Simulation summary

| Compound | Symmetry | System | Functional | Remark | Result |
|---|---|---|---|---|---|
| amorphous TiO2 with 4.1 OH/nm² | - | reaction O-H* + MoF6 → O-MoF5* + HF (with that O pulled off the surface in the product's settled form), 1.46 nm² cell, gas at 10 Pa | transition-state theory on rev-vdW-DF2//r2SCAN+rVV10 | this method missed its lab check on sticking probabilities; a higher saddle may lie on the way; an unconfirmed saddle; one patch of a glass that a learned potential made; with estimated vibrations | Arrhenius activation energy of the reaction from the adsorbed state at 250 °C 0.52 eV; log10 of the rate constant from the adsorbed state in s⁻¹ at 250 °C 9.1; log10 of the backward rate constant (s⁻¹) at 250 °C 11.2; log10 of the reactive sticking probability at 250 °C -4.3 |
| bare TiN(100) surface | - | reaction Ru(dmbd)(CO)3 → Ru(dmbd)(CO)2* + CO* (Ru(dmbd)(CO)3 = tricarbonyl(2,3-dimethylbutadiene)ruthenium) at a full inhibitor layer of acetic acid (bound by AcOH → C2H3O2* + ½ H2; 5.6 per nm²), 1.78 nm² cell, gas at 10 Pa | transition-state theory on r2SCAN+rVV10 | not checked against measurements; from a constrained structure, not a true saddle; its electronic state is in doubt; the final products' energy is unknown; with estimated vibrations | log10 of the net turnover frequency in s⁻¹ at 150 °C, neglecting competing reactions -37.0; log10 of the net turnover frequency in s⁻¹ at 250 °C, neglecting competing reactions -30.5; log10 of the net turnover frequency in s⁻¹ at 350 °C, neglecting competing reactions -26.0 |
| clean Ru(0001) | - | reaction Ru(dmbd)(CO)3 → C9H9O3Ru* + H* (by C-H scission; Ru(dmbd)(CO)3 = tricarbonyl(2,3-dimethylbutadiene)ruthenium) at a full inhibitor layer of acetic acid (bound by AcOH → C2H3O2* + ½ H2; 7.6 per nm²), less one molecule per cell,, 1.57 nm² cell | rev-vdW-DF2//r2SCAN+rVV10 | not checked against measurements; a product has no bond to the surface, and might desorb | reaction energy with the products still adsorbed, referenced to the separated reactants 0.72 eV |
| amorphous Al2O3 with 7.2 OH/nm² | - | reaction O-[C4H12NSi]* + Mo(NtBu)2(NMe2)2 → O-Mo(NtBu)2(NMe2)* + [C4H12NSi]NMe2 (Mo(NtBu)2(NMe2)2 = bis(tert-butylimido)bis(dimethylamido)molybdenum) at a full inhibitor layer of bis(dimethylamino)dimethylsilane (bound by SiMe2(NMe2)2 + H* → SiC4H12N* + C2H7N; 1.8 per nm²), less one molecule per cell,, 1.11 nm² cell, gas at 10 Pa | transition-state theory on HSE06-D3(BJ)//r2SCAN+rVV10 | not checked against measurements; an unconfirmed saddle; crowded by its periodic images; one patch of a glass that a learned potential made; other bonds change too; the slab has a lower form; with estimated vibrations | log10 of the net turnover frequency in s⁻¹ at 150 °C, neglecting competing reactions -13.8; log10 of the net turnover frequency in s⁻¹ at 250 °C, neglecting competing reactions -12.6; log10 of the net turnover frequency in s⁻¹ at 350 °C, neglecting competing reactions -11.8 |
| a 5-atom Pd cluster on bare AlN(10-10) | - | lowest flat-lying form | r2SCAN+rVV10 | - | min. d(Pd–Pd), intracluster 2.58 Å; distance to the nearest surface N atom 2.05 Å; Bader charge transfer from the cluster to the support (positive when the cluster loses electrons) -1.33 e; m_s of the cluster (Hirshfeld, net) 1.6 Bohr magnetons; cluster adhesion energy referenced to the unrelaxed gas-phase cluster in its supported shape (positive means bound) 10.94 eV |
| fluorinated monoclinic HfO2(-111) surface with 18.3 F atoms per nm² | - | one impact of a neutral 25 eV F atom, incident along the normal, on a line that passes 1.14 Å from F 1.0 Å above the top and 1.30 Å from Hf 0.5 Å below the top, slab at 0 K, depths below the host's highest atom, negative above it | r2SCAN molecular dynamics | one trajectory, not a mean | E_k(projectile) at t = 26.7 fs 13.28 eV; E_k(projectile) at t = 32.2 fs 11.76 eV; E_k(projectile) at t = 39.6 fs 5.00 eV; E_k(projectile) at t = 93.7 fs 0.60 eV; E_k(projectile) at t = 177.8 fs 0.28 eV; E_k(projectile) at t = 239.6 fs 0.30 eV |
| gas-phase ion-pair formation e⁻ + tBuCOOH → CH3C(CH2)(CH3)C(O)OH⁺ (rearranged) + H⁻ + e⁻ | - | parent molecule: pivalic acid | B2GP-PLYP-D3(BJ)//ωB97X-D3(BJ) | not checked against measurements | E_th (thermochemical, 0 K) 10.47 eV |
| orthorhombic YAu | Cmcm | r2SCAN structure, axes a < c < b | LAK | - | ballistic conductance per unit area across the (111) plane 0.510 ×10¹⁵ S/m² |
| the reaction CH2CHCH2* → CH2CCH2* + H* on Ni-terminated δ-Ni2Si(100) (axes b < a < c) | - | - | optB88-vdW//rev-vdW-DF2 | not checked against measurements | energy change of the surface reaction, each species adsorbed on its own 0.85 eV |
| gas-phase dissociative ionization e⁻ + AuMe(PMe3) → AuMe⁺ + PMe3 + 2 e⁻ | - | - | ωB97M-V//ωB97X-D3(BJ) | not checked against measurements | E_th (thermochemical, 0 K) 11.19 eV |
| freestanding 2H-MoS2 (monolayer, 2% biaxial compressive strain) with one S interstitial inside the sheet | - | - | hybrid DFT (HSE06) | - | charge state with the lowest formation energy at midgap E_F 0.00 e; largest stable q (signed) 1 e; lowest stable charge state -1 e |
| monoclinic InGaZnO4 (indium gallium zinc oxide) | P2/m | F_O-N_O associate, Ga and Zn ordered in rows, charge +1, spin 1/2, on the O site with 2 Ga and 2 Zn at a mean 2.03 Å and the O site with 3 In and 1 Zn at a mean 2.12 Å, about Cs symmetry, nucleus: Ga with 4 O at 1.87 to 2.21 Å and 1 N at 1.92 Å, 1.92 Å from the atom with the most spin, mean of 2 alike | hybrid DFT (HSE06) | the isotropic part lacks core polarization | A_iso(⁶⁹Ga) -123 MHz; Ga-69 dipolar hyperfine constant A_dip (A∥ = A_iso + 2A_dip) 1.48 MHz |
| tetragonal TiAl (titanium monoaluminide) | P4/mmm | antisite disorder, long-range order parameter 0.00, where 1 is ordered and 0 random | DFT-PBEsol | - | g(E_F), electronic density of states per atom at the Fermi level 0.92 states/(eV atom); ΔE per atom with respect to the ideal crystal 0.166 eV/atom |
| hexagonal ScAuAl | P-62c | r2SCAN structure | PBEsol + Boltzmann transport with a constant relaxation time | the same calculation in r2SCAN missed its lab check on Hall coefficients for a constant mean free path; so anisotropic that a polycrystal's value can lie far from the mean | ordinary Hall coefficient for B ∥ a and ω_cτ ≪ 1 at 295 K (R_H < 0 for electrons) 2.39 ×10⁻¹⁰ m³/C; ordinary weak-field Hall coefficient at 295 K with the field along the c axis (negative for electron-like carriers) 44.6 ×10⁻¹⁰ m³/C; ordinary R_H at 295 K (low-field limit, directional average, negative if electron-like) 16.5 ×10⁻¹⁰ m³/C |
| N-adsorbed Al(110) (θ = 4.4 N/nm², initially adsorbate-free surface) | - | reaction 1/2 N2(g) → N(surface), 0.90 nm² cell | RPBE//r2SCAN+rVV10 | r2SCAN+rVV10 missed its lab check; a rebuilt layer, which a real surface needn't reach | integral reaction energy at this coverage, averaged from zero coverage -1.04 eV; coverage-averaged reaction energy, 2.2 nm⁻² → this coverage -1.26 eV |
| the gas-phase reaction SbH2(OEt) → SbH2(OH) + C2H4 | - | - | ωB97M-V//PBE0-D3(BJ) | not checked against measurements | heat of reaction at 298 K (ΔH, negative if exothermic) 62.3 kJ mol⁻¹; free energy change ΔG for the reaction at 298 K, 1 bar 16 kJ mol⁻¹; free energy change ΔG for the reaction at 500 K, 1 bar -17 kJ mol⁻¹; free energy change ΔG for the reaction at 700 K, 1 bar -49 kJ mol⁻¹ |